First-principles data

PET-OMat-S (machine-learned potential) run on Al7P3Sb4 (C2, no. 5) finished: shear modulus (Hill average) = 35.24 GPa, Young's modulus (Hill average) = 88.64 GPa, highest zone-centre vibration of the computed cell = 403.7 cm⁻¹
LDA run on BiSbSe2Te (R3m, no. 160) finished: shear modulus (Hill average) = 28.63 GPa, Young's modulus (Hill average) = 71.42 GPa, elastic constant C11 = 93.21 GPa, elastic constant C12 = 27.84 GPa, elastic constant C13 = 31.99 GPa
MACE-MPA-0 (machine-learned potential) run on NiPdCo (P3m1, no. 156) finished: shear modulus (Hill average) = 87.51 GPa, Young's modulus (Hill average) = 227.3 GPa, elastic constant C11 = 319.7 GPa, elastic constant C12 = 139.2 GPa, elastic constant C13 = 105.9 GPa, elastic constant C33 = 351.6 GPa
MACE-MPA-0+D3(BJ) (machine-learned potential) run on AlGa5SbAs5 (P2, no. 3) finished: shear modulus (Hill average) = 32.59 GPa, Young's modulus (Hill average) = 84.51 GPa, highest zone-centre vibration of the computed cell = 347.0 cm⁻¹, energy of mixing from Ga5AlSb6 and Ga5AlAs6 in the C222 structure = 9.914 meV/atom, Poisson's ratio (Hill average) = 0.296, Vickers hardness (empirical estimate) = 4.922 GPa
PBEsol run on Hf2ZrPb3O9 (Cm, no. 8) finished: shear modulus (Hill average) = 60.42 GPa, Young's modulus (Hill average) = 157.9 GPa
MACE-MPA-0 (machine-learned potential) run on Ni4Pd (R-3m, no. 166) finished: shear modulus (Hill average) = 87.63 GPa, Young's modulus (Hill average) = 229.8 GPa, elastic constant C11 = 342.4 GPa, elastic constant C12 = 150.8 GPa, elastic constant C13 = 121.5 GPa, elastic constant C33 = 354.9 GPa
rev-vdW-DF2 run on Na2HF (P4/mmm, no. 123) finished: shear modulus (Hill average) = 26.68 GPa, Young's modulus (Hill average) = 64.05 GPa, energy of mixing from NaF and NaH in the Fm-3m structure = 3.874 meV/atom, Poisson's ratio (Hill average) = 0.200, longitudinal speed of sound in a polycrystal = 5.782 km/s, transverse speed of sound in a polycrystal = 3.540 km/s
MEAM (force field) run on B2 CoFe (Pm-3m, no. 221) finished: shear modulus (Hill average) = 83.08 GPa, Young's modulus (Hill average) = 220.8 GPa, energy of mixing from Fe and Co in the Im-3m structure = -68.51 meV/atom, Poisson's ratio (Hill average) = 0.329, longitudinal speed of sound in a polycrystal = 6.321 km/s, transverse speed of sound in a polycrystal = 3.191 km/s